At the r2SCAN level, RhAuSn2 (Pmma, orthorhombic) shows a formation enthalpy of -0.32 eV/atom. According to r2SCAN, Ir2In2Sn (Pcca, orthorhombic) has a magnetic moment of 0.00 μ_B/atom. At the HSE06 level, Mg4Ni3Ga2O10 (P-1) shows a maximum atomic magnetic moment μ_max of 1.69 Bohr magnetons, a magnetization of 0.00 T and a FM stabilisation energy against the most favourable competing order of -1 meV per magnetic atom. At the r²SCAN+rVV10 level, Sn9Te10 (P4/mmm, tetragonal) shows a calculated electronic band gap of 0.00 eV.